Computed values

| Formula | Symmetry | System | Method | Remark | Result |
|---|---|---|---|---|---|
| α-titanium sesquioxide | - | - | GGA-PBEsol | doubtful | DOS near E<sub>F</sub> (about ±0.2 eV) 0.406 states/eV per atom |
| MoTi | Cmmm, #65 | (010) surface plane, d<sub>slab</sub> = 9.3 Å | WC | - | DOS near E<sub>F</sub> (about ±0.2 eV) 1.194 states/eV per atom |
| copper | - | (111) surface plane, d<sub>slab</sub> = 16.4 Å | GGA-PBE | - | DOS near E<sub>F</sub> (about ±0.2 eV) 0.309 states/eV per atom |
| hcp lanthanum | - | (0001) surface plane, d<sub>slab</sub> = 12.1 Å | r2SCAN+D3(BJ) | doubtful: the average over energy may be far from the value at the Fermi level itself, and can even change the other way | DOS near E<sub>F</sub> (about ±0.2 eV) 1.849 states/eV per atom |
| Ni3Ga4 | C2/m | (001) surface, 13.9 Å film | GGA-PBE | - | DOS near E<sub>F</sub> (about ±0.2 eV) 0.502 states/eV per atom |
| WGeSi | I4mm | (100) surface, 4.9 Å film | LDA | - | DOS near E<sub>F</sub> (about ±0.2 eV) 0.465 states/eV per atom |
| Pb<sub>3</sub>Ba | R-3m, #166 | (0001) surface plane, d<sub>slab</sub> = 22.9 Å | GGA-PBE | - | DOS near E<sub>F</sub> (about ±0.2 eV) 0.492 states/eV per atom |
| MnMgGe | - | (001) surface slab, ~13 Å thick, outermost Mg replaced by Cd | LDA | doubtful | DOS near E<sub>F</sub> (about ±0.2 eV) 0.534 states/eV per atom; spin polarization near the Fermi level -32.39 % |
| Zr<sub>2</sub>N | P4<sub>2</sub>/mnm, #136 | (001) surface plane, d<sub>slab</sub> = 6.6 Å | LDA | - | DOS near E<sub>F</sub> (about ±0.2 eV) 0.962 states/eV per atom |
| 1T-titanium diselenide | - | 2D sheet, 2 monolayers | LDA | - | DOS near E<sub>F</sub> (about ±0.2 eV) 0.280 states/eV per atom |
| L21 GaMnCo<sub>2</sub> | - | - | GGA-PBE | doubtful | DOS near E<sub>F</sub> (about ±0.2 eV) 0.634 states/eV per atom; spin polarization near the Fermi level 57.23 % |
| FeMnTe<sub>2</sub> | P-3m1, #164 | (10-10) surface plane, d<sub>slab</sub> = 14.1 Å | AM05 | - | DOS near E<sub>F</sub> (about ±0.2 eV) 0.799 states/eV per atom; spin polarization near the Fermi level -16.53 %; maximum site-projected spin moment 3.646 μB |